DFT results

## 3C polytype of SiC (F-43m) with nitrogen substituting for 6.25% of the carbon at a dopant density of 3.0×10²¹ cm⁻³, neutral dopants on a regular lattice, r2SCAN cell of the dopant-free crystal, SOC off
r2SCAN meta-GGA results
remark: not checked against measurements
number of conduction-band electrons per donor: 1

## Ru vacancy on Ru/Si-terminated Pnma Ru2Si(010), bulk-truncated surface
RPBE results
remark: not checked against measurements; this ideal face wouldn't be stable in equilibrium
E_f,eff (300 °C, stoichiometric bulk reference): 0.70 eV